hydroxyl-terminated α-Al2O3(0001) at a bridging OH coverage of 15.3 nm⁻², Cl atom (bonded to Hf; accepting an H bond from O; one of 4 alike) of intact adsorbed HfCl4, areal coverage of 0.73 per square nanometer by r2SCAN+rVV10 => bond length d(Cl-Hf) 2.43 Å, H···A distance as acceptor A in O–H···A 2.23 Å, height h above the top non-H atom of the adsorbate-free slab 2.7 Å
pristine Co(0001), Cl atom (in Cl3Hf; bonded to Hf, and to Co of the surface) of the adsorbed product of the step HfCl4 → HfCl3* + Cl*, areal coverage of 1.19 per square nanometer by r2SCAN+rVV10 (remark: the product may have lower forms) => bond length d(Cl-Hf) 2.38 Å, Cl–Co bond length to the surface 2.62 Å, height h above the top non-H atom of the adsorbate-free slab 2.8 Å
AlN(10-10), with one F on each top Al and one H on each top N, Cl atom (bonded to Hf; one of 4 alike) of intact adsorbed HfCl4, coverage 1.08 per nm² by r2SCAN+rVV10 => bond length d(Cl-Hf) 2.30 Å, height h above the top non-H atom of the adsorbate-free slab 3.3 Å
aminated (001) surface of monoclinic HfO2 with 3.8 bridging NH2 and 3.8 bridging OH groups per nm², Cl atom (bonded to Hf of the surface; accepting an H bond from N, accepting an H bond from O) of reacted SiMe3Cl (split into C3H9Si (on N) and Cl (on Hf)), areal coverage of 0.95 per square nanometer by r2SCAN+rVV10 (remark: the surface is metastable, as it has a lower form; other products may be lower) => Cl–Hf bond length to the surface 2.61 Å, H···A distance as acceptor A in O–H···A 2.20 Å, H···A distance as acceptor A in N–H···A 2.39 Å, height h above the top non-H atom of the adsorbate-free slab 1.1 Å
pristine Al(111), Cl atom (bonded to Hf; one of 2 alike) of intact adsorbed HfCl4, areal coverage of 0.91 per square nanometer by r2SCAN+rVV10 => bond length d(Cl-Hf) 2.35 Å, height h above the top non-H atom of the adsorbate-free slab 3.6 Å
Si3N4(0001) (β phase, NH2: 6.0 nm⁻², NH: 6.0 nm⁻²), Cl atom (in Cl3Hf; bonded to Hf; accepting an H bond from N; one of 2 alike) of the adsorbed product of the step N-H* + HfCl4 → N-HfCl3* + HCl, areal coverage of 0.67 per square nanometer by r2SCAN+rVV10 (remark: the product may have lower forms) => bond length d(Cl-Hf) 2.52 Å, H···A distance as acceptor A in N–H···A 2.30 Å, height h above the top non-H atom of the adsorbate-free slab 2.3 Å
F–Si(100)(2×1) with one Si–F bond per dimer atom, Cl atom (bonded to Hf; one of 4 alike) of intact adsorbed HfCl4, areal coverage of 0.85 per square nanometer by r2SCAN+rVV10 (remark: at best metastable, as a reacted form is lower) => bond length d(Cl-Hf) 2.30 Å, height h above the top non-H atom of the adsorbate-free slab 3.0 Å
bare CoSi2(111) slab whose topmost trilayer is Si–Co–Si, Cl atom (in Cl3Hf; bonded to Hf) of reacted HfCl4 (split into Cl3Hf (on Co and Si) and Cl (on Co and Si)), areal coverage of 0.91 per square nanometer by r2SCAN+rVV10 (remark: other products may be lower) => bond length d(Cl-Hf) 2.33 Å, height h above the top non-H atom of the adsorbate-free slab 3.5 Å